Computed values

compound	space group	functional	remark	energy of mixing from VFeP and TaFeP in the Pnma structure [meV/atom]
TaV3Fe4P4	Pm	optB86b-vdW	doubtful: it includes the strain energy of another functional's geometry	4.673
Ta3VFe4P4	Pm	MS1	doubtful: it includes the strain energy of another functional's geometry	4.071